Calculated properties

Compound; Symmetry; Case; Theory; Remark; Result
amorphous InGaZnO4 with a low mass density of 4.75 g cm⁻³; -; O atom (neighbours Ga at 1.87 Å (which has 4 O), Ga at 1.89 Å (4 O), In at 2.13 Å (5 O)), quenched configuration 6, free of defects, after an energy-lowering rearrangement, broadening width 1 eV, measured ZnO peak used as the energy calibration standard; LAK with a full core hole on r²SCAN geometries; "such values missed their lab check; a learned potential made the glass"; "onset of the O K-edge absorption (where the cross-section reaches 0.25 Mb) 532.16 eV; centroid of the O K-edge absorption (over 528 to 548 eV) 538.53 eV; peak energy of the O K-edge absorption (the only peak) 534.7 eV"
C2/m β-Ga2O3 with 8.33% V-for-Ga substitution (3.2×10²¹ dopants per cm³); -; charge-neutral periodic doping, site bonded to 6 oxygen atoms, cell fixed to the undoped r2SCAN lattice, no spin-orbit interaction; r2SCAN; not checked against measurements; "mean energy of the lowest minority-spin V d level in the conduction band (above the valence band edge) 4.66 eV; bottom of the lowest minority-spin V d level in the conduction band (above the valence band edge) 4.52 eV; top of the lowest minority-spin V d level in the conduction band (above the valence band edge) 4.88 eV; filling of the lowest minority-spin V d level in the conduction band 0.0 %; share on V of the lowest minority-spin V d level in the conduction band 83 %"
octafluorocyclobutane adsorbed on fluorinated rutile TiO2(110), with 5.2 terminal F and 5.2 bridging F per nm²; -; coverage 0.87 per nm², intact; RPBE-D3//r²SCAN+rVV10; "not checked against measurements; depends on the slab's thickness; the surface is metastable, as it has a lower form"; adsorption energy (negative if bound) -0.20 eV
a shorted capacitor of polar (Pca21) Hf0.5Zr0.5O2 (111) between Ir(111) electrodes; -; 6 cation planes thick, ordered alloy, fcc Ir strained to fit the film, abrupt single-domain model, polarization counted from cubic fluorite, polarized from bottom to top, with one O vacancy just under cation plane 2 from the bottom (by its place in the cubic fluorite), on a site that is fourfold in the bulk, one per 45 Å², neutral cell; RPBE on r²SCAN+rVV10 geometries; "not checked against measurements; includes a local reversal of the film's polarization"; vacancy formation energy (relative to O2 at 0 K, uncorrected) 3.65 eV
ZB gallium arsenide; -; Si–vacancy complex (Si_As–V_Ga), charge -1, spin 1/2, about Cs symmetry, nucleus: Ga with 4 As at 2.45 to 2.47 Å, 2.46 Å from the atom with the most spin; DD-PBE0 on HSE06 geometries; this charge is never the stable one; net spin on the atom (in its Voronoi cell) 0.013 electrons
bare Mo(110); -; "C atom (bonded to 3 H and C; one of 2 alike) of intact adsorbed Hf(MeCp)2Me(OMe), coverage 0.65 per nm²"; r²SCAN ΔSCF on r²SCAN+rVV10 geometries; "not checked against measurements; partly dissociated, with a bond stretched by over 18%; at best metastable, as a reacted form is lower"; "core-level C 1s binding-energy shift (relative to C bonded to 3 H and C in gaseous Hf(MeCp)2Me(OMe), after adding the adsorbate-free surface's work function) -0.74 eV; initial-state part of the C 1s shift (relative to C bonded to 3 H and C in gaseous Hf(MeCp)2Me(OMe), after adding the adsorbate-free surface's work function) 1.73 eV; final-state (screening) part of the C 1s shift (relative to C bonded to 3 H and C in gaseous Hf(MeCp)2Me(OMe), after adding the adsorbate-free surface's work function) -2.47 eV"
cubic yttria; Ia-3; F incorporated on the O sublattice, total spin moment of 1 μB in the 0 charge state and 0 μB in the -1 charge state, with a metastable structure in the -1 charge state; r2SCAN; "a lower electronic state was found; one charge would lose its carrier to a band; such energies were too low in their lab check"; vertical photoionization energy (electron release from charge -1) 0.70 eV
Ga-Zn-O in the amorphous phase (Ga:Zn at. ratio 5:1); -; "Ga atom (bonded to 5 O; 1.92 Å from the defect) at an O vacancy (charge +2; the missing O was bonded to 3 Ga; nearest metals Ga at 1.9 Å, Ga at 2.2 Å, Ga at 2.3 Å, Ga at 3.0 Å and Ga at 3.5 Å)"; LAK on r²SCAN geometries; "such values missed their lab check; a learned potential made the glass; the sign means little, as η is near 1"; quadrupole coupling C_Q of ⁷¹Ga 15.1 MHz
an O vacancy near the interface of orthorhombic HfO2(100) on amorphous SiO2; -; 5.0 Å into the amorphous SiO2 from interface 1, total charge 0, reaction: Si-Si + H2 → Si-H + H-Si; r²SCAN+rVV10 + transition-state theory with a kT/h prefactor; "one path at one site in one model; may include a change elsewhere in the stack; not checked against measurements"; "log10 of the zero-point-corrected forward rate per second (at 125 °C) -13.2; log10 of the zero-point-corrected forward rate per second (at 400 °C) -2.3; log10 of the zero-point-corrected reverse rate per second (at 125 °C) -21.7; log10 of the zero-point-corrected reverse rate per second (at 400 °C) -7.4"
Se-site-doped 2H-WSe2 (P63/mmc) with an atomic ratio F/(Se + F) of 1% (3.2×10²⁰ cm⁻³); -; 3D bulk layered phase, charge-neutral ordered dopants, undoped r2SCAN+rVV10 cell, dopant site with only a mirror plane (m), no spin-orbit; r²SCAN on r²SCAN+rVV10 geometries; "not checked against measurements; another form is close in energy, and other methods may prefer it"; dopant scattering potential for electrons (rms matrix element times cell volume, between states 0.76 Å⁻¹ apart and 0.01 eV from the band edge) 40 eV Å³
free-standing (111) slab of monoclinic (P21/c) HfO2 with 6 cation layers; -; bare, 1 Ti_Hf per 49 Å² cell, dopants in the middle layers; r²SCAN+rVV10; "not checked against measurements; the k-mesh can miss a band edge"; "ionisation energy (face with the higher vacuum level) 7.18 eV; ionisation energy (face with the lower vacuum level) 6.97 eV; electron affinity (face with the higher vacuum level) 4.08 eV; electron affinity (face with the lower vacuum level) 3.88 eV; calculated band gap (counting any surface states) 3.09 eV"
aqueous oxidation of the Si-Si bond of Si(OH)3-SiH2PH2 (a cluster model of phosphorus-doped silicon) by peracetic acid; -; 1 M etchant, +3 explicit H2O, multi-step oxidation; ωB97M-V/C-PCM//B3LYP-D4; this method missed its lab check; "Gibbs energy barrier at 25 °C (largest rise from the reactants or any minimum reached first) 83.2 kJ/mol; log10 of the Eyring rate per bond in s⁻¹ (25 °C, 1 mol/L of etchant) -1.8"